DFT results

triclinic Yb2CdO2(SO4) [P-1, No. 2]; r²SCAN; DOS at the Fermi level 0.88 per eV per atom
CoNi2Sb6 [P-31m]; r²SCAN; DOS at the Fermi level 0.28 per eV per atom
U2RuC2 [I4/mmm]; r²SCAN; DOS at the Fermi level 0.43 per eV per atom
Rb2AgPbF6 [Fm-3m]; r²SCAN; DOS at the Fermi level 0.15 per eV per atom
hexagonal Mg5Pd [P-62m, No. 189]; r²SCAN; DOS at the Fermi level 0.36 per eV per atom
tetragonal HfPt8 [I4/mmm, No. 139]; r²SCAN; DOS at the Fermi level 0.93 per eV per atom
ZnNi2O3(O2) [Pmmn]; r²SCAN+U+rVV10; DOS at the Fermi level 0.14 per eV per atom
rhombohedral ScMgPd4In2 [R-3m, No. 166]; r²SCAN; DOS at the Fermi level 0.33 per eV per atom
ZrMnAu4 [P4/mmm]; r²SCAN; DOS at the Fermi level 0.39 per eV per atom
hexagonal DyZn5 [P6/mmm, No. 191]; r²SCAN; DOS at the Fermi level 0.29 per eV per atom
TaCu2Zn [P4/mmm]; r²SCAN; DOS at the Fermi level 0.62 per eV per atom
La2Rh4InGe3 [P-4m2]; r²SCAN; DOS at the Fermi level 0.66 per eV per atom